DFT results

v2-sregTM predicts that rhombohedral Fe4CoAl2 in R-3m (pressurized to 6 GPa) has a calculated band gap of 0.00 eV.
DD-RSH-CAM gives Si3H10Cl2N2O4 in P-1 a calculated band gap of 8.78 eV.